Cs5Nb2S4Br9 (Immm), neutral niobium-on-bromine antisite (site 1 of 3), calculated in a cell of 40 atoms
functional: HSE06
calculated widest gap near the Fermi level: 1.043 eV
calculated gap between filled and empty levels: 1.043 eV
net spin moment of the cell: 6 μB